Calculated properties

| crystal | system | method | remark | (0/-2) charge transition level above the VBM of 4H-SiC [eV] |
|---|---|---|---|---|
| interstitial O near the interface of SiO2 on 4H-SiC(1-100) | 0.0 Å into the 4H-SiC from interface 2, bonded to 1 C + 1 Si at charge +1, bonded to 2 Si at charge -2 | HISS | one site in one model; the defect moves or rebonds away from this site; the same calculation in HSE06 missed its lab check | 3.13 |